Simulation summary

Calculations on Ga_Ge in GeSi12C (R3m, no. 160) (1 in 4) with HISS yield a density of states within about 0.4 eV of the Fermi level of 0.058 states/eV per atom.
Calculations on neutral Bi_Sb in BiSbAs2 (Pm, no. 6) (32-atom cell) with optB86b-vdW yield a density of states within about 0.4 eV of the Fermi level of 0.163 states/eV per atom.
With rVV10, we obtain for neutral Nb_i in Hf2Zr2NbS10 (P-3m1, no. 164) (45-atom cell) a density of states within about 0.4 eV of the Fermi level of 0.389 states/eV per atom.
With optB88-vdW, we obtain for Si substituting for Se (site 4 of 4) in 4H-NbSe2 (P-6m2) (3.12% Si) (remark: doubtful: the cells may differ in a second way, such as a distortion that only some of them made, so their differences needn't come from the stated change) a density of states within about 0.4 eV of the Fermi level of 0.664 states/eV per atom.
Calculations on Cu_Pd in HfPtPd2 (P4/mmm, no. 123) (25% Cu) with rMS-RPBEl yield a density of states within about 0.4 eV of the Fermi level of 0.673 states/eV per atom.
Calculations on a neutral Ge-on-Sn antisite in SnSi3CGe3 (Pmm2) (32-atom cell) with MS1 yield a density of states within about 0.4 eV of the Fermi level of 0.102 states/eV per atom.
Calculations on a neutral Al-on-Ru antisite (next to 6 Al, 6 Ru and 2 Ta) in TaRu5Al4 (P-1) (30-atom cell) with HSE06 yield a density of states within about 0.4 eV of the Fermi level of 0.254 states/eV per atom.
Calculations on La2Ir4RhGe3 (P-4m2, no. 115) with r2SCAN yield a density of states within about 0.4 eV of the Fermi level of 0.541 states/eV per atom.
With r²SCAN-L, we obtain for neutral V_Mo in TiTaWMo (F-43m, no. 216) (32-atom cell) a density of states within about 0.4 eV of the Fermi level of 1.237 states/eV per atom.
With r2SCAN, we obtain for Cd_Ru in rutile-type ruthenium oxide (6.25% Cd) a density of states within about 0.4 eV of the Fermi level of 0.597 states/eV per atom.
Calculations on CaY2Cu2Al7 (R-3m, no. 166) with LDA yield a density of states within about 0.4 eV of the Fermi level of 0.411 states/eV per atom.
With PBEsol, we obtain for Ta2VFe (P4/mmm, no. 123) a density of states within about 0.4 eV of the Fermi level of 0.795 states/eV per atom, a spin polarisation near the Fermi level of 8.28 % and a largest spin moment on one atom of 0.484 μB.
With r2SCAN, we obtain for Ba3Au2Zn2P4 (P-3m1, no. 164) a density of states within about 0.4 eV of the Fermi level of 0.154 states/eV per atom.
With HSE06, we obtain for Ca2Sc2AlSe6 (C2/m, no. 12) a density of states within about 0.4 eV of the Fermi level of 0.256 states/eV per atom, a highest zone-centre vibration of the computed cell of 297.7 cm⁻¹ and an energy of mixing from Ca2Sc3Se6 and Ca2Al3Se6 in the C2/m structure of 4.311 meV/atom.
With r2SCAN, we obtain for Se substituting for Br in Cs2MoBr6 (Fm-3m) (1 in 24) (remark: doubtful: the cells may differ in a second way, such as a distortion that only some of them made, so their differences needn't come from the stated change) a density of states within about 0.4 eV of the Fermi level of 0.257 states/eV per atom.
Calculations on orthorhombic dinickel silicide with PBEsol yield a density of states within about 0.4 eV of the Fermi level of 0.417 states/eV per atom.
Calculations on In substituting for Co in Co (Fm-3m) (1 in 27) with MS-B86bl yield a density of states within about 0.4 eV of the Fermi level of 0.716 states/eV per atom, a spin polarisation near the Fermi level of -55.93 %, a net spin moment of the cell of 46.07 μB and a largest spin moment on one atom of 1.848 μB.
With HISS, we obtain for Zr substituting for Ta in Ta4WRu3 (I4/mmm) (1 in 16) a density of states within about 0.4 eV of the Fermi level of 0.414 states/eV per atom.
With PBEsol, we obtain for Y5NiTe4 (I4/m) a density of states within about 0.4 eV of the Fermi level of 0.672 states/eV per atom.
Calculations on MgZn4 (C2/m, no. 12) with r2SCAN (remark: doubtful) yield a density of states within about 0.4 eV of the Fermi level of 0.287 states/eV per atom.
Calculations on SnSiGe2 (P3m1, no. 156) with LDA yield a density of states within about 0.4 eV of the Fermi level of 0.094 states/eV per atom.
With optB88-vdW, we obtain for Zr4IrPt7Ag4 (C2/m, no. 12) (close pair) a density of states within about 0.4 eV of the Fermi level of 0.382 states/eV per atom.
With HSEsol, we obtain for Sc_Hf (next to 2 S, 1 Se and 3 Te) in Hf3S2SeTe3 (Cm, no. 8) (1 in 9) a density of states within about 0.4 eV of the Fermi level of 0.122 states/eV per atom.
Calculations on N_S in Sc2GeS (R-3m, no. 166) (1 in 7) with r²SCAN+rVV10 yield a density of states within about 0.4 eV of the Fermi level of 0.341 states/eV per atom.
Calculations on neutral V_Zn in CoNiZnGe (F-43m, no. 216) (32-atom cell) with PBEsol yield a density of states within about 0.4 eV of the Fermi level of 0.633 states/eV per atom, a spin polarisation near the Fermi level of -10.64 % and a largest spin moment on one atom of 0.635 μB.
With r²SCAN+D3(BJ)-ATM, we obtain for neutral Ga_Ti (11-fold site) in Ti5GaSi2 (I4/mcm, no. 140) (32-atom cell) a density of states within about 0.4 eV of the Fermi level of 0.944 states/eV per atom.
With HSE06, we obtain for Y9Cu2Pd22Au3 (P1, no. 1) (close pair) a density of states within about 0.4 eV of the Fermi level of 0.278 states/eV per atom.
Calculations on neutral V_Mg in MgLaCu2Si2 (C2/m, no. 12) (24-atom cell) with HSE06 yield a density of states within about 0.4 eV of the Fermi level of 0.367 states/eV per atom.
With r²SCAN+rVV10, we obtain for HfTiI6 (P-31m, no. 162) (remark: doubtful: the cells may differ in a second way, such as a distortion that only some of them made, so their differences needn't come from the stated change) a density of states within about 0.4 eV of the Fermi level of 0.430 states/eV per atom, a spin polarisation near the Fermi level of 63.29 % and a largest spin moment on one atom of 1.027 μB.
With PBEsol, we obtain for neutral V_Be (site 2 of 3) in Be12Au (I4/mmm, no. 139) (52-atom cell) a density of states within about 0.4 eV of the Fermi level of 0.213 states/eV per atom.
With r2SCAN, we obtain for Cu_Ni (site 2 of 2) in FeCoNiB3 (Cm, no. 8) (1 in 6) (remark: doubtful) a density of states within about 0.4 eV of the Fermi level of 0.365 states/eV per atom.
With r2SCAN, we obtain for Ru_Fe (next to 4 B, 5 Co, 3 Fe and 3 Ni) in Fe3Co4NiB4 (Cm, no. 8) (1 in 9) a density of states within about 0.4 eV of the Fermi level of 0.555 states/eV per atom, a spin polarisation near the Fermi level of -52.45 %, a net spin moment of the cell of 38.17 μB and a largest spin moment on one atom of 2.707 μB.